Calculated properties

According to hybrid DFT (HSE06), Pd on Si's site next to interstitial H in diamond cubic Si in Fd-3m (in its lowest form at each charge) (remark: the spin is unsure) has a lowest principal value of the elastic dipole tensor for q = -1, EF = E_VBM (positive = expansive) of -10.7 eV, an intermediate principal double-force moment of the defect (elastic dipole, positive = expansive), charge -1, Fermi level at the top of the valence band of 3.0 eV and a largest principal value of the elastic dipole tensor in charge state -1 with the Fermi level at the VBM (positive for lattice expansion) of 7.3 eV.
According to DFT (PBEsol), a substitutional Ni impurity at the Be site next to a Be-site vacancy in bromellite (beryllium oxide) (in the lowest form on its migration path) (remark: a rival form or path lies close; the supercell may bias an open shell's anisotropy; not checked against measurements) has a lowest principal value of the elastic dipole tensor for q = -2, EF = E_VBM (positive = expansive) of 7.3 eV, an intermediate principal double-force moment of the defect (elastic dipole, positive = expansive), charge -2, Fermi level at the top of the valence band of 13.8 eV and a largest principal value of the elastic dipole tensor in charge state -2 with the Fermi level at the VBM (positive for lattice expansion) of 24.3 eV.